Calculated properties

Formula & Case & Functional & Remark & Total electron-impact ionization cross section at the peak [Å²] & Electron energy E_max at peak ionization cross section [eV] \\
\hline
gaseous ZnMe2(PH3) & name: dimethyl(phosphine)zinc & binary-encounter-Bethe (BEB) theory on Hartree-Fock orbitals with an ωB97M-V threshold & not checked against measurements & 13.9 & 70 \\
gaseous BH(OH2) & name: aquahydridoboron & binary-encounter-Bethe (BEB) theory on Hartree-Fock orbitals with an ωB97M-V threshold & not checked against measurements; a structure keeps a stray imaginary mode & 5.76 & 62 \\
gaseous In(SiCl3)Cl2 & name: dichloro(trichlorosilyl)indium & binary-encounter-Bethe (BEB) theory on Hartree-Fock orbitals with an ωB97M-V threshold & not checked against measurements & 20.4 & 73 \\
gaseous ZnMe2(NMe3) & name: dimethyl(trimethylamine)zinc & binary-encounter-Bethe (BEB) theory on Hartree-Fock orbitals with an ωB97M-V threshold & not checked against measurements & 19.3 & 78 \\
gaseous SiH(NiPr2) & name: (diisopropylamido)hydridosilicon & binary-encounter-Bethe (BEB) theory on Hartree-Fock orbitals with an ωB97M-V threshold & not checked against measurements & 21.5 & 72 \\
gaseous WCl4 & name: tungsten tetrachloride & binary-encounter-Bethe (BEB) theory on Hartree-Fock orbitals with an ωB97M-V threshold & not checked against measurements; Hartree-Fock's electronic state may differ from DFT's & 16.0 & 72 \\
gaseous IrCp(SMe2) & name: (cyclopentadienyl)(dimethyl sulfide)iridium & binary-encounter-Bethe (BEB) theory on Hartree-Fock orbitals with an ωB97M-V threshold & not checked against measurements; Hartree-Fock's electronic state may differ from DFT's; a ground state's spin is unsure & 27.9 & 70 \\
gaseous Ti(C5Me5) & name: (pentamethylcyclopentadienyl)titanium & binary-encounter-Bethe (BEB) theory on Hartree-Fock orbitals with an ωB97M-V threshold & not checked against measurements; Hartree-Fock's electronic state may differ from DFT's; a ground state's spin is unsure & 28.2 & 70 \\
gaseous SiMe2(SMe) & name: (methanethiolato)dimethylsilicon & binary-encounter-Bethe (BEB) theory on Hartree-Fock orbitals with an ωB97M-V threshold & not checked against measurements & 16.1 & 66 \\
gaseous MoCp2(NH2)2 & name: diamidobis(cyclopentadienyl)molybdenum & binary-encounter-Bethe (BEB) theory on Hartree-Fock orbitals with an ωB97M-V threshold & not checked against measurements; Hartree-Fock's electronic state may differ from DFT's & 33.0 & 73 \\
gaseous OBr2 & name: oxygen dibromide & binary-encounter-Bethe (BEB) theory on Hartree-Fock orbitals with an ωB97M-V threshold & not checked against measurements & 8.92 & 71 \\
gaseous TeMe(SiH3) & name: methyl(silyl)tellurium & binary-encounter-Bethe (BEB) theory on Hartree-Fock orbitals with an ωB97M-V threshold & not checked against measurements & 12.8 & 58 \\
gaseous GaMeI2 & name: diiodo(methyl)gallium & binary-encounter-Bethe (BEB) theory on Hartree-Fock orbitals with an ωB97M-V threshold & not checked against measurements & 16.0 & 60 \\
gaseous Sc(OH)2 & name: dihydroxoscandium & binary-encounter-Bethe (BEB) theory on Hartree-Fock orbitals with an ωB97M-V threshold & not checked against measurements; Hartree-Fock's electronic state may differ from DFT's & 7.61 & 78 \\
gaseous SiBr(OMe) & name: bromo(methoxo)silicon & binary-encounter-Bethe (BEB) theory on Hartree-Fock orbitals with an ωB97M-V threshold & not checked against measurements & 11.2 & 68 \\
gaseous Ta(tBu)F4 & name: (tert-butyl)tetrafluorotantalum & binary-encounter-Bethe (BEB) theory on Hartree-Fock orbitals with an ωB97M-V threshold & not checked against measurements; Hartree-Fock's electronic state may differ from DFT's & 16.5 & 96 \\